{"compound": "Bi₂AlGa", "space_group": "P3m1", "method": "optB88-vdW", "formation energy from the elements [eV atom⁻¹]": 0.0}
{"compound": "Al₃Ga₂ScN₆", "space_group": "C2/m", "method": "PBEsol", "formation energy from the elements [eV atom⁻¹]": -1.0}